{"compound": "Al2O3 on (110)-oriented In0.5Ga0.5As", "system": "As atom (bonded to 1 Si at 2.42 Å, 1 Ga at 2.49 Å and 1 In at 2.67 Å; bonded to the added Si; 0.6 Å into the In0.5Ga0.5As from the interface) at a Ga dangling bond (backed by three As) with Si in place of the Ga (charge +1; spin moment 1 μB; 1.0 Å into the In0.5Ga0.5As from the interface) in a stack", "method": "HSE06 ΔSCF", "remark": "atoms' shifts narrowly missed their lab check; one small model of the interface; the alloy is an ordered stand-in; the mean of any spin-split line", "As 3d BE shift vs. the same atom without the defect [eV]": 0.67}
{"compound": "zinc-blende aluminum arsenide", "system": "nearest-neighbor O_As–H_i pair, charge 0, atom: As with 4 Al at 2.47 to 2.50 Å, 3.8 Å from the defect", "method": "PBEsol ΔSCF on r²SCAN geometries", "remark": "such values missed their lab check; one k-point can split like atoms by about 0.3 eV", "ΔBE(As 3d) vs. defect-free bulk [eV]": 0.11}